## gas-phase dissociative ionization e⁻ + ZnH(vinyl) → ZnH⁺ + C2H3 + 2 e⁻
CCSD(T)//ωB97X-D3(BJ) results
remark: not checked against measurements
thermochemical threshold energy at 0 K: 11.40 eV

## gas-phase dissociative ionization e⁻ + AlMe2I → AlMe2⁺ + I + 2 e⁻
PBE0-D3(BJ)//ωB97X-D3(BJ) results
remark: not checked against measurements
thermochemical threshold energy at 0 K: 9.91 eV

## the gas-phase dissociative ionization e⁻ + NiF(acac) → Ni(acac) + F⁺ + 2 e⁻, acac: acetylacetonato
r2SCAN-D4//ωB97X-D3(BJ) results
remark: not checked against measurements
thermochemical threshold energy at 0 K: 22.32 eV

## Cl-loss channel forming BBr<sub>2</sub>⁻ in DEA to gaseous BClBr<sub>2</sub>
r2SCAN-D4//ωB97X-D3(BJ) results
remark: not checked against measurements
thermochemical threshold energy at 0 K: 3.50 eV

## electron-induced fragmentation of gas-phase CF into F⁺, a neutral carbon atom and 2 outgoing electrons
PBE0-D3(BJ)//ωB97X-D3(BJ) results
remark: not checked against measurements
thermochemical threshold energy at 0 K: 23.18 eV

## reaction MoF<sub>4</sub>(NH<sub>2</sub>)(g) + e⁻ → MoF<sub>4</sub>⁻(g) + NH<sub>2</sub>(g)
PBE0-D3(BJ)//ωB97X-D3(BJ) results
remark: not checked against measurements
thermochemical threshold energy at 0 K: 0.62 eV

## the gas-phase dissociative electron attachment e⁻ + Mo(CO)5(N2) → Mo(CO)4(N2)⁻ + CO
ωB97M-V//ωB97X-D3(BJ) results
remark: not checked against measurements
thermochemical threshold energy at 0 K: -0.04 eV

## the gas-phase dissociative electron attachment e⁻ + GeCl2Br → GeCl2 + Br⁻
CCSD(T)//ωB97X-D3(BJ) results
remark: not checked against measurements
thermochemical threshold energy at 0 K: -1.94 eV

## the gas-phase ion-pair formation e⁻ + Si(OMe)(OEt) → Si(OEt)⁺ + OCH3⁻ + e⁻
B2GP-PLYP-D3(BJ)//ωB97X-D3(BJ) results
remark: not checked against measurements
thermochemical threshold energy at 0 K: 9.28 eV

## the gas-phase dissociative electron attachment e⁻ + CClBrI2 → CClBrI + I⁻
CCSD(T)//ωB97X-D3(BJ) results
remark: not checked against measurements
thermochemical threshold energy at 0 K: -1.33 eV

## gas-phase dissociative ionization e⁻ + GeH3Ph → GeH3 + Ph⁺ + 2 e⁻
ωB97M-V//ωB97X-D3(BJ) results
remark: not checked against measurements
thermochemical threshold energy at 0 K: 11.79 eV

## ion-pair production in the gas phase (e + TaH<sub>5</sub> → TaH<sub>4</sub>⁺ + H⁻ + e)
r2SCAN-D4//ωB97X-D3(BJ) results
remark: not checked against measurements
thermochemical threshold energy at 0 K: 9.90 eV

## gas-phase dissociative ionization e⁻ + PMe3 → PMe2⁺ + CH3 + 2 e⁻
PBE0-D3(BJ)//ωB97X-D3(BJ) results
remark: not checked against measurements
thermochemical threshold energy at 0 K: 11.00 eV

## H<sub>2</sub>O⁺ + NiCl<sub>2</sub> + 2e⁻ fragmentation channel of gas-phase NiCl<sub>2</sub>(OH<sub>2</sub>) under electron impact
PBE0-D3(BJ)//ωB97X-D3(BJ) results
remark: not checked against measurements
thermochemical threshold energy at 0 K: 13.14 eV

## gas-phase dissociative ionization e⁻ + SnMe3(OMe) → SnMe3⁺ + OCH3 + 2 e⁻
ωB97M-V//ωB97X-D3(BJ) results
remark: not checked against measurements
thermochemical threshold energy at 0 K: 9.77 eV

## the gas-phase dissociative electron attachment e⁻ + SnCl2(OEt) → SnCl(OEt) + Cl⁻
PBE0-D3(BJ)//ωB97X-D3(BJ) results
remark: not checked against measurements
thermochemical threshold energy at 0 K: -1.63 eV

## the gas-phase dissociative ionization e⁻ + PH2(SiH3) → PH2 + SiH3⁺ + 2 e⁻
ωB97M-V//ωB97X-D3(BJ) results
remark: not checked against measurements
thermochemical threshold energy at 0 K: 11.03 eV

## gas-phase dissociative electron attachment e⁻ + SnCl3(StBu) → SnCl2(StBu) + Cl⁻
ωB97M-V//ωB97X-D3(BJ) results
remark: not checked against measurements
thermochemical threshold energy at 0 K: 0.04 eV

## gas-phase electron–GeF<sub>2</sub>Cl collision process yielding the GeF<sub>2</sub>⁺ fragment ion, a neutral Cl atom and 2 free electrons
B2GP-PLYP-D3(BJ)//ωB97X-D3(BJ) results
remark: not checked against measurements
thermochemical threshold energy at 0 K: 13.10 eV

## gas-phase ion-pair formation e⁻ + Zn(OMe) → Zn⁺ + OCH3⁻ + e⁻
PBE0-D3(BJ)//ωB97X-D3(BJ) results
remark: not checked against measurements
thermochemical threshold energy at 0 K: 9.00 eV

## gas-phase dissociative electron attachment e⁻ + ZnEt(OEt) → Zn(OEt) + C2H5⁻
ωB97M-V//ωB97X-D3(BJ) results
remark: not checked against measurements
thermochemical threshold energy at 0 K: 3.22 eV

## gas-phase dissociative ionization e⁻ + RhCp(CO)(py) → Rh(CO)(py) + Cp⁺ + 2 e⁻, py: pyridine
r2SCAN-D4//ωB97X-D3(BJ) results
remark: not checked against measurements
thermochemical threshold energy at 0 K: 11.27 eV

## gas-phase dissociative electron attachment e⁻ + AlCl2(NEt2) → AlCl2 + NEt2⁻
ωB97M-V//ωB97X-D3(BJ) results
remark: not checked against measurements
thermochemical threshold energy at 0 K: 3.35 eV

## gas-phase dissociative ionization e⁻ + SiF2(OEt) → SiF2⁺ + OEt + 2 e⁻
PBE0-D3(BJ)//ωB97X-D3(BJ) results
remark: not checked against measurements; a structure keeps a stray imaginary mode
thermochemical threshold energy at 0 K: 13.43 eV